A C atom (bonded to 3 H and N; one of 2 alike) of intact adsorbed SiH3(NMe2) on bare CoSi2(111) slab whose topmost trilayer is Si–Co–Si (coverage = 0.91/nm2) was studied in r2SCAN on r2SCAN+rVV10 geometries (remark: at best metastable, as a reacted form is lower), where its ground-state Bader charge of C equals 0.24 e, its final-state partial charge on C from Bader analysis, including the charge of the core hole equals -0.83 e and its change in adsorbate Bader electron population from the ground state to the core-hole state (overestimates electron transfer) equals 0.36.
Within r2SCAN on r2SCAN+rVV10 geometries, a C atom (bonded to 3 H and O) of intact adsorbed MeOH on fluorine-terminated anatase TiO2(101) (5.2 terminal F/nm², 5.2 bridging F/nm²) (coverage = 0.86/nm2) is found to have a ground-state Bader charge of C of 0.42 e, a final-state partial charge on C from Bader analysis, including the charge of the core hole of -0.59 e and a change in adsorbate Bader electron population from the ground state to the core-hole state (overestimates electron transfer) of 0.15.
C migration by the interstitial mechanism in Ti5Si3 (P63/mcm) (at the highest saddle for diffusion along [001], C next to 3 Ti) was studied in r2SCAN, where its Bader charge on C equals -1.62 e and its QTAIM atomic basin volume of C equals 15.4 Å^3.
A C atom (in C2H8NOSn; bonded to 3 H and N; one of 2 alike) of the adsorbed product of the step (O)2Sn(NMe2)2* + H2O → (O)2Sn(NMe2)(OH)* + HNMe2 (earlier: Sn(NMe2)4 binds at O-H and loses NMe2 as HNMe2, then the grafted group loses NMe2 as HNMe2 to another O-H) on hydroxylated rutile SnO2(110), with 4.7 terminal OH and 4.7 bridging OH per nm² (coverage 0.78 per nm²) was studied in r2SCAN on r2SCAN+rVV10 geometries (remark: one NMe2 had taken a further hydrogen beforehand, which the equation doesn't show; the product may have lower forms), where its ground-state Bader charge of C equals 0.31 e, its final-state partial charge on C from Bader analysis, including the charge of the core hole equals -0.78 e, its change in adsorbate Bader electron population from the ground state to the core-hole state (overestimates electron transfer) equals 0.15 and its CLS_max − CLS_min for C 1s over like atoms (initial state) equals 0.32 eV.
A C atom (in C2H3O2; bonded to 3 H and C) of reacted acetic acid (split into C2H3O2 (on Zn) and H (on F)) on fluorinated wurtzite ZnO(0001), with 5.6 bridging F per nm² (coverage = 0.92/nm2) was studied in r2SCAN on r2SCAN+rVV10 geometries (remark: the slab has an unscreened polarization field; other products may be lower), where its ground-state Bader charge of C equals -0.02 e, its final-state partial charge on C from Bader analysis, including the charge of the core hole equals -1.11 e and its change in adsorbate Bader electron population from the ground state to the core-hole state (overestimates electron transfer) equals 0.16.
A C atom (in CH3Al; bonded to 3 H and Al) of reacted AlHMe2 (split into CH3Al (on Co), H (on Co) and CH3 (on Co)) on bare Co(0001) (coverage 1.19 per nm²) was studied in r2SCAN on r2SCAN+rVV10 geometries (remark: other products may be lower), where its ground-state Bader charge of C equals -0.80 e.
Within r2SCAN on r2SCAN+rVV10 geometries, a C atom (bonded to 3 H and Si; one of 2 alike) of intact adsorbed SiMe2(OMe)2 on clean Cu(111) surface (coverage = 1.14/nm2) is found to have a ground-state Bader charge of C of -0.77 e and a CLS_max − CLS_min for C 1s over like atoms (initial state) of 0.24 eV.
A C atom (in C4H12N2Sb; bonded to 3 H and N; 1.2 Å above the adsorbate-free surface's top heavy atom) of the adsorbed product of the step O-H* + Sb(NMe2)3 → O-Sb(NMe2)2* + HNMe2 on HfO2(-111) (monoclinic, hydroxylated, 2.3 terminal OH nm⁻² + 2.3 bridging OH nm⁻²) (coverage = 0.76/nm2) was studied in r2SCAN on r2SCAN+rVV10 geometries (remark: the product may have lower forms; less sure, as electrons probably drifted into a level that the hole pulls down), where its final-state partial charge on C from Bader analysis, including the charge of the core hole equals -0.84 e and its change in adsorbate Bader electron population from the ground state to the core-hole state (overestimates electron transfer) equals 0.18.
Within r2SCAN on r2SCAN+rVV10 geometries, a surface C atom (bonded to 3 Si, and to C of the adsorbate; level with the adsorbate-free surface's top heavy atom) beside reacted acetic acid (split into C2H3O2 (on C and Si) and H (on C)) on clean 4H-SiC(11-20) surface (coverage = 0.93/nm2) (remark: other products may be lower) is found to have a ground-state Bader charge of C of -2.05 e and a final-state partial charge on C from Bader analysis, including the charge of the core hole of -1.98 e.
Within r2SCAN on r2SCAN+rVV10 geometries, a C atom (bonded to 3 H and O) of intact adsorbed MeOH on bare (0001)-oriented slab of hexagonal La2O3 (coverage = 0.83/nm2) (remark: at best metastable, as a reacted form is lower) is found to have a ground-state Bader charge of C of 0.53 e.
Within r2SCAN on r2SCAN+rVV10 geometries, a C atom (bonded to 3 H and C) of intact adsorbed EtSH on (100)-oriented Si0.5Ge0.5 with a bare surface (tilted dimers, p(2×2) superstructure) (coverage = 0.82/nm2) (remark: one random arrangement of the alloy) is found to have a ground-state Bader charge of C of 0.01 e, a final-state partial charge on C from Bader analysis, including the charge of the core hole of -1.07 e and a change in adsorbate Bader electron population from the ground state to the core-hole state (overestimates electron transfer) of 0.21.
Within r2SCAN on r2SCAN+rVV10 geometries, a C atom (in C2H5Al; bonded to 3 H and Al) of the adsorbed product of the step O-AlMe2* + O → O-AlMe(CH2)* + OH (earlier: AlMe3 monomer binds at O-H and loses Me as CH4) on hydroxylated alpha-phase Al2O3 (0001) with 15.3 × 10¹⁴ bridging OH groups per cm² (coverage = 0.73/nm2) (remark: the product may have lower forms) is found to have a ground-state Bader charge of C of -0.68 e, a final-state partial charge on C from Bader analysis, including the charge of the core hole of -1.35 e and a change in adsorbate Bader electron population from the ground state to the core-hole state (overestimates electron transfer) of 0.12.
Within r2SCAN on r2SCAN+rVV10 geometries, a C atom (in C4H13N2Si; bonded to 3 H and C; one of 3 alike) of the adsorbed product of the step N-SiH2(NHtBu)* + NH2 → N-SiH(NH2)(NHtBu)* + H (earlier: SiH2(NHtBu)2 binds at N-H and loses NHtBu as tBuNH2) on (0001) face of beta-Si3N4 bearing 6.0 NH2 and 6.0 NH species per square nanometre (coverage = 0.67/nm2) (remark: the product may have lower forms) is found to have a ground-state Bader charge of C of 0.05 e, a final-state partial charge on C from Bader analysis, including the charge of the core hole of -1.09 e, a change in adsorbate Bader electron population from the ground state to the core-hole state (overestimates electron transfer) of 0.08 and a CLS_max − CLS_min for C 1s over like atoms (initial state) of 0.17 eV.
Within r2SCAN on r2SCAN+rVV10 geometries, a C atom (bonded to H and 2 C, and to N of the surface) of intact adsorbed Ru(EtCp)2 on AlN(10-10) (clean surface) (coverage = 0.59/nm2) (remark: partly dissociated, with a bond stretched by over 18%) is found to have a ground-state Bader charge of C of 0.36 e, a final-state partial charge on C from Bader analysis, including the charge of the core hole of -0.72 e and a change in adsorbate Bader electron population from the ground state to the core-hole state (overestimates electron transfer) of 0.66.
Within r2SCAN on r2SCAN+rVV10 geometries, a C atom (bonded to O and Cr; one of 3 alike) of intact adsorbed Cr(CO)6 on clean Ru(0001) surface (coverage = 0.99/nm2) (remark: at best metastable, as a reacted form is lower) is found to have a ground-state Bader charge of C of 0.98 e, a final-state partial charge on C from Bader analysis, including the charge of the core hole of 0.35 e and a change in adsorbate Bader electron population from the ground state to the core-hole state (overestimates electron transfer) of 0.92.
A C atom (in C5H7O2; bonded to O and 2 C; one of 2 alike) of reacted acetylacetone (enol) (split into C5H7O2 (on Y) and H (on O)) on pristine bixbyite-type Y2O3(111) (coverage = 0.52/nm2) was studied in r2SCAN on r2SCAN+rVV10 geometries (remark: other products may be lower; less sure, as electrons probably drifted into a level that the hole pulls down), where its final-state partial charge on C from Bader analysis, including the charge of the core hole equals -0.43 e and its change in adsorbate Bader electron population from the ground state to the core-hole state (overestimates electron transfer) equals 0.28.
Within r2SCAN on r2SCAN+rVV10 geometries, a C atom (in C2H5Zn; bonded to 2 H, C and Zn) of the adsorbed product of the step O-H* + ZnEt2 → O-ZnEt* + C2H6 on TiN(111) with a complete O monolayer at the would-be N positions and 1/3 ML of H bound to O (coverage = 1.08/nm2) (remark: an idealized termination; the product may have lower forms; the hole is probably overscreened in this small cell) is found to have a final-state partial charge on C from Bader analysis, including the charge of the core hole of -1.12 e and a change in adsorbate Bader electron population from the ground state to the core-hole state (overestimates electron transfer) of 0.44.
A C atom (bonded to O and Mo, and to O of the surface) of intact adsorbed Mo(CO)6 on bare β-Ga2O3(010) (coverage 0.73 per nm²) was studied in r2SCAN on r2SCAN+rVV10 geometries (remark: the surface is metastable, as it has a lower form), where its ground-state Bader charge of C equals 1.23 e.
Within r2SCAN on r2SCAN+rVV10 geometries, a C atom (bonded to 3 H and C; 3.8 Å above the adsorbate-free surface's top heavy atom; one of 2 alike) of intact adsorbed SiH2(NEt2)2 on SiO2 (amorphous, dried, strained and exposed Si, free OH: 1.4/nm²) (coverage = 0.69/nm2) (remark: one small patch, and a learned potential made the glass; the surface is metastable, as it has a lower form; at best metastable, as a reacted form is lower) is found to have a ground-state Bader charge of C of -0.01 e, a final-state partial charge on C from Bader analysis, including the charge of the core hole of -1.11 e, a change in adsorbate Bader electron population from the ground state to the core-hole state (overestimates electron transfer) of 0.06 and a CLS_max − CLS_min for C 1s over like atoms (initial state) of 0.16 eV.
Within r2SCAN on r2SCAN+rVV10 geometries, a C atom (in C4H9S; bonded to 3 H and C) of reacted BuSH (split into C4H9S (on Si) and H (on Si)) on bare, unpassivated NiSi(010) (space group No. 62, Pnma setting, b shortest) (coverage = 0.89/nm2) (remark: the thin slab distorts; the surface is metastable, as it has a lower form; other products may be lower; the hole is probably overscreened in this small cell) is found to have a final-state partial charge on C from Bader analysis, including the charge of the core hole of -1.09 e and a change in adsorbate Bader electron population from the ground state to the core-hole state (overestimates electron transfer) of 0.31.